formula, symmetry, functional, result
FeMg2O6Ru, "R32, #155", r2SCAN+U, mean atomic volume 10 A^3/atom
MnNiSb2Sc, "I212121, #24", r²SCAN, largest atom-resolved magnetic moment 4.13 Bohr magnetons; μ_0M_s 0.46 T; abs((N_↑ − N_↓)/(N_↑ + N_↓)) at E_F 47 %; energy of the lowest non-ferromagnetic order relative to the ferromagnetic state 19 meV per magnetic atom